Calculated properties

When Ca$_{2}$Au$_{3}$Ga$_{4}$Bi (P$\bar{4}$m2, no. 115) is calculated with DFT-r2SCAN, the V/N is 21.8 Å³ per atom.

We ran DFT-r2SCAN on CaGe (Cmcm, no. 63) and found that its V/N is 24.6 Å³ per atom.

We ran DFT-r2SCAN on Li$_{4}$Y$_{3}$NpSe$_{8}$ (R$\bar{3}$m, no. 166) and found that its V/N is 23.6 Å³ per atom.

We ran r2SCAN+rVV10 on CmCl5 (P-1) and found that its V/N is 29.4 Å³ per atom.

We ran r2SCAN+U on Ra$_{2}$CuGe$_{2}$O$_{7}$ (P$\bar{4}$2$_{1}$m, no. 113) and found that its V/N is 17.1 Å³ per atom.

When CsKNa$_{2}$Se$_{2}$ (P4mm, no. 99) is calculated with r2SCAN+rVV10, the V/N is 30.9 Å³ per atom.

We ran DFT-r2SCAN on CoSbTe (P2/m, no. 10) and found that its V/N is 21.0 Å³ per atom.

We ran r2SCAN+rVV10 on C13H14N2O2 (P-1) and found that its V/N is 8.8 Å³ per atom.

When TlPb2InF8 (P2/m) is calculated with DFT-r2SCAN, the V/N is 16.8 Å³ per atom.

We ran DFT-r2SCAN on In$_{2}$Ti$_{3}$S$_{8}$ (C2/m, no. 12) and found that its V/N is 21.4 Å³ per atom.

We ran r2SCAN+rVV10 on Cs$_{3}$Ac$_{2}$NpS$_{6}$ (C2/m, no. 12) and found that its V/N is 33.2 Å³ per atom.

When La$_{2}$Cu$_{2}$Ag$_{3}$ (C2/m, no. 12) is calculated with DFT-r2SCAN, the V/N is 21.3 Å³ per atom.

We ran DFT-r2SCAN on V$_{12}$Zn$_{3}$Al (Pmmm, no. 47) and found that its V/N is 13.8 Å³ per atom.

When La$_{2}$YAgS$_{5}$ (Cmc2$_{1}$, no. 36) is calculated with DFT-r2SCAN, the V/N is 23.1 Å³ per atom.

When CaLaY (I4mm) is calculated with DFT-r2SCAN, the V/N is 38.2 Å³ per atom.

When Ti$_{6}$As$_{2}$O (C2/m, no. 12) is calculated with DFT-r2SCAN, the V/N is 14.6 Å³ per atom.

When PdP$_{2}$ (Pa$\bar{3}$, no. 205) is calculated with DFT-r2SCAN, the V/N is 15.8 Å³ per atom.

We ran DFT-r2SCAN on Mo$_{3}$ReBe$_{8}$ (P3m1, no. 156) and found that its V/N is 10.2 Å³ per atom.

When CsCe2US8 (P-1) is calculated with r2SCAN+rVV10, the V/N is 28.5 Å³ per atom.

When CaY$_{2}$ (I4/mmm, no. 139) is calculated with DFT-r2SCAN, the V/N is 36.2 Å³ per atom.

We ran DFT-r2SCAN on CoBe$_{3}$ (I4/mmm, no. 139) and found that its V/N is 8.3 Å³ per atom.

We ran r2SCAN+rVV10 on K$_{4}$LiCe$_{3}$Se$_{8}$ (R$\bar{3}$m, no. 166) and found that its V/N is 29.4 Å³ per atom.

When Y$_{2}$CoGe$_{3}$ (Pmm2, no. 25) is calculated with DFT-r2SCAN, the V/N is 19.8 Å³ per atom.

When AlVW$_{2}$O$_{8}$ (P2/c, no. 13) is calculated with r2SCAN+U, the V/N is 10.4 Å³ per atom.